Compound	System	Method	Remark	Infrared intensity (per cell, field normal to the surface) [km/mol]
bare α-quartz SiO2(0001), closed by siloxane bridges	band of the N-C stretch of CH2 bonded to C and N (mixed with the Si-N stretch of N bonded to two C and two Si; the 2nd highest in wavenumber of 3 such; one mode per cell) at the reacting site after the step Hf(NEtMe)4 → Hf(NEtMe)3* + NEtMe*, 1.4 nm² cell	r2SCAN+rVV10	not checked against measurements; the product may have lower forms; less sure, as it couples to atoms that were held	57